Within ωB97M-V//ωB97X-D3(BJ), gaseous NEtMe (name: ethylmethylaminyl radical) is found to have a N 2p AO contribution to the excess-electron MO (optimized anion) of 74 %, a H 1s AO contribution to the excess-electron MO (optimized anion) of 22 % and an RMS radius of the excess-electron orbital in the relaxed anion of 1.6 Å.

gaseous Ru(CO)2(N2) (name: dicarbonyl(dinitrogen)ruthenium) was studied in ωB97M-V//ωB97X-D3(BJ), where its N 2p AO contribution to the excess-electron MO (optimized anion) equals 26 %, its Ru 4d AO contribution to the excess-electron MO (optimized anion) equals 25 %, its C 2p AO contribution to the excess-electron MO (optimized anion) equals 15 %, its C 2s AO contribution to the excess-electron MO (optimized anion) equals 9 %, its Ru 5s AO contribution to the excess-electron MO (optimized anion) equals 7 % and its O 2p AO contribution to the excess-electron MO (optimized anion) equals 6 %.

Within ωB97M-V//ωB97X-D3(BJ), gaseous guan (name: the neutral radical of the N,N'-diisopropyl-2-dimethylamidoguanidinato ligand) is found to have a N 2p AO contribution to the excess-electron MO (optimized anion) of 88 %, a C 2p AO contribution to the excess-electron MO (optimized anion) of 5 % and an RMS radius of the excess-electron orbital in the relaxed anion of 1.8 Å.

Within ωB97M-V//ωB97X-D3(BJ), gaseous In(NEtMe)2 (name: bis(ethylmethylamido)indium) is found to have a N 2p AO contribution to the excess-electron MO (optimized anion) of 36 %, an In 5s AO contribution to the excess-electron MO (optimized anion) of 29 %, an In 5p AO contribution to the excess-electron MO (optimized anion) of 18 %, a H 1s AO contribution to the excess-electron MO (optimized anion) of 7 % and an RMS radius of the excess-electron orbital in the relaxed anion of 2.4 Å.

Within ωB97M-V//ωB97X-D3(BJ), gaseous NHCl (name: chlorohydridonitrogen) is found to have a N 2p AO contribution to the excess-electron MO (optimized anion) of 85 %, a Cl 3p AO contribution to the excess-electron MO (optimized anion) of 13 % and an RMS radius of the excess-electron orbital in the relaxed anion of 1.4 Å.

gaseous WCp(CO)2(NO) (name: dicarbonyl(cyclopentadienyl)(nitrosyl)tungsten) was studied in ωB97M-V//ωB97X-D3(BJ), where its N 2p AO contribution to the excess-electron MO (optimized anion) equals 36 %, its O 2p AO contribution to the excess-electron MO (optimized anion) equals 30 %, its C 2p AO contribution to the excess-electron MO (optimized anion) equals 17 %, its W 5d AO contribution to the excess-electron MO (optimized anion) equals 12 %, its contribution from outside the free atoms' occupied shells to the extra electron's orbital in the optimised anion equals 4 % and its RMS radius of the excess-electron orbital in the relaxed anion equals 2.1 Å.

gaseous GeCl2(NEt2) (name: dichloro(diethylamido)germanium) was studied in ωB97M-V//ωB97X-D3(BJ), where its N 2p AO contribution to the excess-electron MO (optimized anion) equals 70 %, its C 2p AO contribution to the excess-electron MO (optimized anion) equals 9 %, its H 1s AO contribution to the excess-electron MO (optimized anion) equals 7 %, its Cl 3p AO contribution to the excess-electron MO (optimized anion) equals 7 % and its RMS radius of the excess-electron orbital in the relaxed anion equals 1.7 Å.

Within ωB97M-V//ωB97X-D3(BJ), gaseous HN3 (name: hydrazoic acid) (remark: the ion is at best metastable) is found to have a N 2p AO contribution to the excess-electron MO (optimized anion) of 86 %, a N 2s AO contribution to the excess-electron MO (optimized anion) of 6 %, a contribution from outside the free atoms' occupied shells to the extra electron's orbital in the optimised anion of 8 % and an RMS radius of the excess-electron orbital in the relaxed anion of 1.6 Å.

gaseous NSi2H6 (name: disilylaminyl radical) was studied in ωB97M-V//ωB97X-D3(BJ), where its N 2p AO contribution to the excess-electron MO (optimized anion) equals 74 %, its H 1s AO contribution to the excess-electron MO (optimized anion) equals 23 % and its RMS radius of the excess-electron orbital in the relaxed anion equals 1.6 Å.

gaseous InMe3(NCMe) (name: (acetonitrile)trimethylindium) was studied in ωB97M-V//ωB97X-D3(BJ), where its N 2p AO contribution to the excess-electron MO (optimized anion) equals 37 %, its C 2p AO contribution to the excess-electron MO (optimized anion) equals 34 %, its C 2s AO contribution to the excess-electron MO (optimized anion) equals 12 %, its H 1s AO contribution to the excess-electron MO (optimized anion) equals 5 %, its contribution from outside the free atoms' occupied shells to the extra electron's orbital in the optimised anion equals 10 % and its RMS radius of the excess-electron orbital in the relaxed anion equals 1.9 Å.

Within ωB97M-V//ωB97X-D3(BJ), gaseous tBu-amd (name: the neutral radical of the N,N'-di-tert-butylacetamidinato ligand) is found to have a N 2p AO contribution to the excess-electron MO (optimized anion) of 89 %, a C 2p AO contribution to the excess-electron MO (optimized anion) of 7 % and an RMS radius of the excess-electron orbital in the relaxed anion of 1.8 Å.

Within ωB97M-V//ωB97X-D3(BJ), gaseous BN (name: boron mononitride) is found to have a N 2p AO contribution to the excess-electron MO (optimized anion) of 68 %, a B 2p AO contribution to the excess-electron MO (optimized anion) of 30 % and an RMS radius of the excess-electron orbital in the relaxed anion of 1.2 Å.